Simulation summary

evGW@r2SCAN gives rhombohedral BrCs$_2$F (space group R$\bar{3}$m) a calculated band gap of 7.90 eV.
AM05 gives orthorhombic BaF$_6$Pb$_2$ (space group Immm) an electron effective mass of 0.82 m_e.